Crystal, Space group, System, Theory, Remark, Result
CoNiSi4, #166, "neutral Ni antisite on the Co site (Ni_Co), cell size N_atoms = 24", PBEsol, -, electronic DOS in a window of about ±0.4 eV centered on the Fermi energy 0.174 states/eV per atom
HfTiSe4, -, "Cl substituting for Se (next to 2 Hf and 1 Ti) in a sheet, 12.5% Cl", MS2, doubtful, electronic DOS in a window of about ±0.4 eV centered on the Fermi energy 0.345 states/eV per atom
O3-NaTiO2, R-3m, -, LAK, -, electronic DOS in a window of about ±0.4 eV centered on the Fermi energy 0.308 states/eV per atom
SnSi4Ge2C3, #8, -, r²SCAN, -, electronic DOS in a window of about ±0.4 eV centered on the Fermi energy 0.099 states/eV per atom
SnCdSeTe, R3m, "neutral Sn vacancy, 28-atom cell", SCAN, -, electronic DOS in a window of about ±0.4 eV centered on the Fermi energy 0.255 states/eV per atom
ordered Ta0.5Nb0.5P, #187, -, PBEsol, -, electronic DOS in a window of about ±0.4 eV centered on the Fermi energy 0.534 states/eV per atom
ordered Hf0.2Ti0.8N, #12, "C atom occupying a N lattice site (C_N) (next to 1 Hf and 5 Ti), 1 out of 15", PBEsol, -, electronic DOS in a window of about ±0.4 eV centered on the Fermi energy 0.376 states/eV per atom
MnCoAlIn, #74, -, r²SCAN, -, electronic DOS in a window of about ±0.4 eV centered on the Fermi energy 0.628 states/eV per atom; spin polarisation in the vicinity of the Fermi level -49.45 %; maximum spin magnetic moment on a single atom 3.413 Bohr magnetons
ordered Ta0.5Nb0.5As0.25P0.75, #8, "Mo atom occupying a Ta lattice site (Mo_Ta) (site 2 of 4), dopant: Mo, 12.5%", r²SCAN, -, electronic DOS in a window of about ±0.4 eV centered on the Fermi energy 0.219 states/eV per atom
niobium, -, -, r²SCAN, -, electronic DOS in a window of about ±0.4 eV centered on the Fermi energy 1.395 states/eV per atom
WSnTe4, Imma, -, r²SCAN, -, electronic DOS in a window of about ±0.4 eV centered on the Fermi energy 0.476 states/eV per atom
ordered YCI0.5Br0.5, -, nanosheet, PBE, -, electronic DOS in a window of about ±0.4 eV centered on the Fermi energy 0.270 states/eV per atom
TaNbO3Se, P31m, -, PBE+D3(BJ), -, electronic DOS in a window of about ±0.4 eV centered on the Fermi energy 0.665 states/eV per atom; enthalpy of mixing ΔH_mix from the P3m1 end members Ta2O3Se and Nb2O3Se -3.424 meV/atom
B2 CuZn, -, -, r²SCAN, -, electronic DOS in a window of about ±0.4 eV centered on the Fermi energy 0.246 states/eV per atom
NbWMo2S8, Pmm2, "Br substituting for S (next to 1 Mo and 2 Nb), 1 in 16", r2SCAN+rVV10, -, electronic DOS in a window of about ±0.4 eV centered on the Fermi energy 0.183 states/eV per atom
Al3V3C4O4, Pm, -, r²SCAN, -, electronic DOS in a window of about ±0.4 eV centered on the Fermi energy 0.193 states/eV per atom; spin polarisation in the vicinity of the Fermi level 64.99 %; maximum spin magnetic moment on a single atom 1.119 Bohr magnetons
Sr2NbTiO6, #123, -, MS2, -, electronic DOS in a window of about ±0.4 eV centered on the Fermi energy 0.194 states/eV per atom
silver indium sulfide, #156, "Ti atom occupying an In lattice site (Ti_In), 1 out of 9", r²SCAN, -, electronic DOS in a window of about ±0.4 eV centered on the Fermi energy 0.182 states/eV per atom; spin polarisation in the vicinity of the Fermi level 36.35 %; net spin magnetisation per cell 0.736 Bohr magnetons; maximum spin magnetic moment on a single atom 0.488 Bohr magnetons
LaIrSi3, #107, "Ag atom occupying an Ir lattice site (Ag_Ir), 1 out of 5", r2SCAN+SOC, -, electronic DOS in a window of about ±0.4 eV centered on the Fermi energy 0.303 states/eV per atom
Hf5Al2C3, #166, -, PW91, -, electronic DOS in a window of about ±0.4 eV centered on the Fermi energy 0.290 states/eV per atom
TiAlAs, Fdd2, "Ta substituting for Ti, under +2.4% of biaxial strain in the (001) plane (on the ordered crystal's own axes), 1 in 8", r²SCAN, -, electronic DOS in a window of about ±0.4 eV centered on the Fermi energy 0.307 states/eV per atom
W2MoCrN4, P-3m1, -, PBE, doubtful, electronic DOS in a window of about ±0.4 eV centered on the Fermi energy 0.482 states/eV per atom
Pt2Pd4Si3, #38, "Sb atom occupying a Si lattice site (Sb_Si) (next to 5 Pd and 4 Pt), dopant: Sb, 8.33%", r²SCAN, -, electronic DOS in a window of about ±0.4 eV centered on the Fermi energy 0.181 states/eV per atom
Ti2Nb3N5, #187, -, PBE, -, electronic DOS in a window of about ±0.4 eV centered on the Fermi energy 0.439 states/eV per atom
Pd3Pt3Si2Ge, Pm, -, PBEsol, -, electronic DOS in a window of about ±0.4 eV centered on the Fermi energy 0.202 states/eV per atom; enthalpy of mixing ΔH_mix from the P1 end members PdPtGe and PdPtSi -10.79 meV/atom
LiAg2Ga, #225, "Hg atom occupying a Ga lattice site (Hg_Ga), 1 out of 8", PBEsol, -, electronic DOS in a window of about ±0.4 eV centered on the Fermi energy 0.269 states/eV per atom
tetragonal lanthanum dicarbide, #139, "neutral interstitial O atom (O_i), cell size N_atoms = 24", PBEsol, -, electronic DOS in a window of about ±0.4 eV centered on the Fermi energy 0.260 states/eV per atom
InAl3C3, #187, "Sn atom occupying an In lattice site (Sn_In), 1 out of 4", vdW-DF-C09, -, electronic DOS in a window of about ±0.4 eV centered on the Fermi energy 0.276 states/eV per atom
Ta2W2S5Se3, Cm, "neutral S-on-Se antisite (site 1 of 3), 24-atom cell", LAK, -, electronic DOS in a window of about ±0.4 eV centered on the Fermi energy 0.384 states/eV per atom
Ag2CuSn, #25, "Ga atom occupying a Sn lattice site (Ga_Sn) (site 1 of 2), dopant: Ga, 25%", PBE, -, electronic DOS in a window of about ±0.4 eV centered on the Fermi energy 0.271 states/eV per atom
Ni4AuCuSn2, #166, "neutral Au antisite on the Ni site (Au_Ni) (next to 1 Au, 3 Cu, 6 Ni and 4 Sn), cell size N_atoms = 32", r2SCAN+rVV10, -, electronic DOS in a window of about ±0.4 eV centered on the Fermi energy 0.457 states/eV per atom
Pt3TeSe5, #156, "P atom occupying a Se lattice site (P_Se) (site 3 of 5), dopant: P, 20%", PBE+D3(BJ), "doubtful: the average over energy may be far from the value at the Fermi level itself, and can even change the other way", electronic DOS in a window of about ±0.4 eV centered on the Fermi energy 0.319 states/eV per atom